crystal & space group & theory & remark & result \\
\hline
ZrNiAuAl & P-3m1 & HSE06 & - & bulk modulus 153 GPa \\
ordered Sn$_2$Se$_{2.5}$S$_{0.5}$ & P2/m, no. 10 & r²SCAN+D3(BJ) & - & density 5.872 g/cm^3; average nearest-neighbour interatomic distance 2.754 angstrom; lattice parameter a 6.886 angstrom; b-axis lattice constant 3.966 angstrom; unit-cell parameter c 9.605 angstrom; lattice angle β of the conventional cell 103.5 degrees \\
TlSeO$_3$F & P2$_1$/m, no. 11 & r²SCAN+D3(BJ)-ATM & - & E$_{form}$ -1.09 eV per atom \\
GaAsS₄ & I4̄ & PET-MAD-S 1.6+D3(BJ) (machine-learned potential) & without LO-TO splitting & top zone-centre optical mode 409 cm⁻¹ \\